DFT results

Ca2Mn2Ge2N (C2/m, monoclinic); r2SCAN; theoretical bandgap energy 0.00 eV
CuNb4Te2Se6 (C2/m, monoclinic); HSE06; theoretical bandgap energy 0.00 eV
Dy2Mo3O10(SeO3)2·H2O (P2_1/m, monoclinic); HSE06 (remark: 4f levels left out); theoretical bandgap energy 2.51 eV
KThSb2Se6 (P2_1/c, monoclinic); HSE06; theoretical bandgap energy 1.12 eV
KMgNpCl6 (P-31c, trigonal); HSE06; theoretical bandgap energy 3.94 eV
RuV2Te6 (C2/c); r2SCAN+rVV10; theoretical bandgap energy 0.00 eV
Ra(HF2)2 (Fddd, orthorhombic); HSE06; theoretical bandgap energy 8.90 eV
La2SiP4 (P2_1/m, monoclinic); HSE06; theoretical bandgap energy 0.00 eV